First-principles data

Calculations on an O atom (bonded to 3 In and 1 Zn; to 4 In without the defect; 3.52 Å from the defect) at an O vacancy (charge +2; the missing O was bonded to 2 In and 2 Zn; nearest metals Zn at 2.0 Å, In at 2.2 Å, In at 2.5 Å, Zn at 2.6 Å and Ga at 3.1 Å) in am-InGaZnO4 with HSE06 on r2SCAN geometries (remark: such values missed their lab check; a learned potential made the glass; includes a lasting rearrangement of the glass; the sign means little, as η is near 1) yield a ¹⁷O QCC (C_Q) of 2.52 MHz.
With ωB97X-D3(BJ), we obtain for the transition state on the gas-phase abstraction pathway from TiCl4 + H to TiCl3 + HCl (doublet-state reaction) an absolute value of the imaginary frequency of 1604 1/cm, a Ti···H separation in the additional bonding contact between the reactants of 3.32 Å, a Mayer bond order of the additional Ti–H bond between the two reactants of 0.14, a net charge of the first reactant fragment from Hirshfeld population analysis of -0.03 e and an excess of spin-up over spin-down electrons on the first reactant's atoms of 0.39.
Calculations on Al(CH3)3 adsorbed on the Al/Ni-terminated NiAl(110) surface with detailed balance with unit sticking on r2SCAN+rVV10//rev-vdW-DF2 (remark: the same calculation in rev-vdW-DF2 missed its lab check on binding energies) yield a log₁₀ of the desorption rate coefficient in s⁻¹ at 200 °C of 6.8, a log₁₀ of the desorption rate coefficient in s⁻¹ at 300 °C of 8.6 and a log₁₀ of the desorption rate coefficient in s⁻¹ at 400 °C of 9.9.
Calculations on the reaction Ru(EtCp)(dmpd) → C14H19Ru* + H* (by C-H scission; Ru(EtCp)(dmpd) = (2,4-dimethylpentadienyl)(ethylcyclopentadienyl)ruthenium) on bare Ru(0001) surface (10 Pa gas pressure, 1.01 nm² cell) with transition-state theory on optB88-vdW//r2SCAN+rVV10 (remark: r2SCAN+rVV10 missed its lab check on sticking probabilities; a lower path may exist; assumes that the H is carried off; crowded by its periodic images; the adsorbed molecule has a nearly broken bond) yield a log10(net TOF / s⁻¹) at 150 °C, without competing reactions of -3.4, a log10(net TOF / s⁻¹) at 250 °C, without competing reactions of 0.0, a log10(net TOF / s⁻¹) at 350 °C, without competing reactions of 2.4 and a log10(net TOF / s⁻¹) at 450 °C, without competing reactions of 3.8.
With DFT (r2SCAN), we obtain for oxygen vacancy near the a-SiO2/a-InGaZnO4 interface (model 2) (6.4 Å into the amorphous InGaZnO4 from interface 2, total charge 0, reaction: the O vacancy + H2 → 2 H on its cations) (remark: one path at one site in one model; not checked against measurements) a saddle-point energy relative to the neutral site and H2 at infinite separation of 1.64 eV and an E_FS − E(site⁰) − E(H2, gas) of 0.43 eV.
Calculations on the reaction Al(acac)(CH3)2* → Al(CH3)2* + acac* on Rh(211) (acac: acetylacetonate) with harmonic transition-state theory on RPBE//rev-vdW-DF2 (remark: only an estimate, as no saddle converged) yield a log10 of the reverse rate coefficient in s⁻¹ per surface site at 300 °C, for unit coverages of the reacting species of 1.9 and a common logarithm of the reaction probability per molecule striking the surface from the gas at 300 °C of -16.1.
Calculations on rutile-phase TiO2 doped substitutionally with 1 Be in place of Ti and interstitially with 2 H per 8 formula units (most stable configuration found, cell and ions fully relaxed, P1 symmetry, ideal rutile axes (a ≤ b)) with DFT (LDA) (remark: not checked against measurements; the rutile cell is partly reconstructed; undoped rutile TiO2 comes out much too soft; includes local shifts around the defects) yield an average polar shift of Ti in the a direction of 0.012 Å, a polar displacement parallel to b averaged over titanium sites of 0.035 Å and an average polar displacement of Ti along c of 0.057 Å.
With r2SCAN-D4/SMD//B3LYP-D4 with 12 explicit outer waters, we obtain for the reaction [Al(C6H5O2)(H2O)4]²⁺ ⇌ [Al(C6H4O2)(H2O)4]⁺ + H⁺ in aqueous solution (ligand, in any protonation state: catecholate) (remark: the same calculation in ωB97M-V/SMD missed its lab check; the method's mean absolute error on like measurements is 2.6 log units) a pKa (25 °C) of -1.3.
Calculations on 1,2,4-triazole adsorbed on a-HfO2 (6.7 OH/nm²) (supercell area of 1.19 nm²) with rev-vdW-DF2//r2SCAN+rVV10 (remark: not checked against measurements; one patch of a glass that a learned potential made) yield an E_ads of the molecule (negative = bound) of -1.31 eV.
Calculations on P42/mnm SnO2 containing 5.7×10²⁰ Zr atoms/cm³ in place of 2.08% of the Sn atoms (neutral dopants in a periodic supercell, undoped r2SCAN lattice parameters, without SOC) with TASK on r2SCAN geometries (remark: not checked against measurements) yield a conduction electron group velocity as a fraction of the undoped band's at the filling level for one electron per dopant atom, corrected for folding by the dopant superlattice of 0.98, a spectral weight of the unfolded conduction band at the hypothetical E_F for n = N_dopant of 97 %, a Zr-derived fraction of the conduction band (CB) at the nominal Fermi level for one electron per impurity of 0.2 % and a site-projected conduction-band weight (replaced atom, before doping, at the level reached with one electron per dopant) of 1.2 %.
With r2SCAN-D4//ωB97X-D3(BJ), we obtain for gaseous MnO2 (name: manganese dioxide) (remark: the doublet is spin-contaminated, so the true gap may differ much) an electronic spin-state splitting E_doublet − E_quartet of 0.64 eV.
Calculations on an isolated pair of neutral Cu and Mo atoms (lowest electronic state found, spin-unrestricted) with scalar-relativistic r2SCAN yield an expectation value of the total spin-squared operator S² at r = 1.3 Å of 3.76, an expectation value of the total spin-squared operator S² at r = 1.4 Å of 8.76, an expectation value of the total spin-squared operator S² at r = 1.5 Å of 8.77, an expectation value of the total spin-squared operator S² at r = 1.6 Å of 8.78, an expectation value of the total spin-squared operator S² at r = 1.8 Å of 8.80 and an expectation value of the total spin-squared operator S² at r = 2 Å of 8.82.